trigonal Ta2NbFe8Ga in P3m1, no. 156 by BEEF-vdW → mean density of states in a window of roughly ±0.4 eV centred on EF 1.345 states/eV per atom, spin polarisation of the electronic states near the Fermi level 1.05 %, maximum local spin moment 1.310 μB
rhombohedral Ni3C, substitutional tantalum on the nickel site, 1 in every 24 substituted by HISS → mean density of states in a window of roughly ±0.4 eV centred on EF 0.287 states/eV per atom
tetragonal Mg2CoH5, neutral hydrogen-site vacancy (site 2 of 2), cell size N_atoms = 32 by HSE (remark: doubtful: the run may have ended in a false, metastable or unconverged electronic or spin state) → computed largest spacing between adjacent energy levels near the Fermi level 0.626 eV, computed energy gap between occupied and unoccupied states 0.000 eV, total spin magnetic moment of the cell 0.250 μB, maximum local spin moment 0.205 μB; vs lab value: undoped Mg2CoH5 (P4/nmm): band gap = 2.0 eV (empty Mg p-states to valence band edge, X-ray absorption and emission)
Y3RhGa3Sn2 in P-62m, (10-10) surface, 6.2 Å film by PBEsol+DMFT → long-time d-shell moment in the paramagnet (maximum over sites) 0.000 μB, largest instantaneous d-shell moment m_inst 1.207 μB, mass enhancement m*/m 1.008
Ag7AuAlGeSb in Cm by PET-OMAD-S (machine-learned potential) → isotropic shear modulus μ (Hill approximation) 21.41 GPa, modulus of elasticity (Hill average) 59.93 GPa, highest phonon frequency at q = 0 for the cell used in the calculation 212.5 cm^-1, Ag7AuAl2Sb–Ag7AuGe2Sb mixing energy (Cm endmembers as reference) 0.074 meV atom⁻¹, Voigt-Reuss-Hill Poisson ratio ν_VRH 0.400, polycrystalline longitudinal elastic wave velocity vl 3.537 km/s
antifluorite Mg2Pb by r²SCAN → lattice parameter a 6.820 Å; vs lab value: a = 6.82 Å (fluorite type (C1))
hexagonal VB2, substitutional hafnium on the vanadium site, 1 in every 8 substituted by r2SCAN+SOC → mean density of states in a window of roughly ±0.4 eV centred on EF 0.380 states/eV per atom
hexagonal ScCo2 (10-10) surface in P63/mmc, no. 194, 12.4 Å slab by GGA-PBEsol → γ_surf 2.19 J/m2
monoclinic Cd4HgS4Te (010) surface in Cm, no. 8, 6.3 Å slab by r²SCAN → EA 3.96 eV
Ni2Ge in P63/mmc, Mn substituting for Ge, 8.33% Mn by r²SCAN → mean density of states in a window of roughly ±0.4 eV centred on EF 0.547 states/eV per atom, spin polarisation of the electronic states near the Fermi level -3.91 %, total spin magnetic moment of the cell 5.472 μB, maximum local spin moment 3.844 μB
cubic Ni3Si in Pm-3m, no. 221, substitutional gold on the silicon site, 1 in every 8 substituted by GGA-PBEsol → ΔE_sub 3.10 eV
tetragonal Ba3Hf2O7 in I4/mmm, no. 139, substitutional vanadium on the hafnium site, 1 in every 4 substituted by WC → maximum local spin moment 0.909 μB
YGaI in P-3m1, sheet, 1 layer by optB88-vdW → energy of cleavage 0.32 J/m2
tetragonal BaPtZn3 (100) surface in I4mm, no. 107, 4.4 Å slab by HSEsol+SOC → computed electronic band gap 0.00 eV
TlPtAsO6 in P312, (11-20) surface, 7.6 Å film by HSE → EA 6.31 eV
Cs3BP2 in C2/c, (110) surface, 13.2 Å film by PET-OMat-S (machine-learned potential) → γ_surf 0.14 J/m2